First-principles data

crystal, symmetry, case, method, remark, result
C₃H₂₀N₄O₁₀, "Fmm2, no. 42", pressure: 3 GPa, PBEsol+D3, doubtful, hole effective mass (harmonic mean over directions) 5.284 m_0
C₃H₃N₇O₃, "P1̄, no. 2", "(100)-plane biaxial strain: +1.6%, cell clamped out of plane", r²SCAN+D4, -, theoretical VBM–CBM gap 3.5 eV
Ca-Sc-In compound CaScIn₆, "P4/mmm, no. 123", -, DFT-PBEsol, -, mean atomic volume 23 A^3/atom
Ag₃GeS₄, "Pmn2₁, no. 31", -, r²SCAN-L, doubtful: it includes the strain energy of another functional's geometry, enthalpy of formation -0.2 eV per atom
In2Ga4Te3S3, Cm, +4.5% shear strain between [010] and [001], HSE06+D3(BJ), -, theoretical VBM–CBM gap 1.9 eV
ordered ZnPbAs₁.₅P₀.₅, "C2, no. 5", -, DFT-PBEsol, -, mean atomic volume 26 A^3/atom
InGaTeS, R3m, Cm order with 100% unlike pairs, TASK, -, hole effective mass (harmonic mean over directions) 0.485 m_0
Pd-Ni compound PdNi₂, "P3̄m1, no. 164", -, DFT-PBEsol, doubtful, magnetization M 0.5 Bohr magnetons per atom